Calculated properties

1. Be2B2O5 in Cmc21: G0W0 from r2SCAN calculated minimum direct gap minus fundamental gap from G0W0, excluding exciton binding 0.22 eV
2. beta-ZrNBr: G0W0 from r2SCAN calculated minimum direct gap minus fundamental gap from G0W0, excluding exciton binding 0.51 eV
3. elpasolite Cs₂NaScBr₆ in Fm3̄m: G0W0 from r2SCAN calculated minimum direct gap minus fundamental gap from G0W0, excluding exciton binding 0.00 eV
4. CsPH₂ in Cmcm: G0W0 from r2SCAN calculated minimum direct gap minus fundamental gap from G0W0, excluding exciton binding 0.30 eV